## Sr₅Ga₂N₄ (space group No. 64)
r²SCAN results
energy above hull: 26 meV/atom
cohesive energy: 3.81 eV/atom
states at Fermi level: 0.10 per eV per atom
unenhanced Sommerfeld coefficient: 2.6 mJ/(mol K²)
density: 4.53 g/cm³

## Sr₄AsS₂ (space group No. 63)
r2SCAN+rVV10 results
energy above hull: 71 meV/atom
cohesive energy: 4.27 eV/atom
density: 3.78 g/cm³

## Cu2NpI6 (space group C2/m)
r2SCAN+U+rVV10 results
energy above hull: 65 meV/atom

## Mg₂In₆Sn (space group No. 12)
r²SCAN results
energy above hull: 81 meV/atom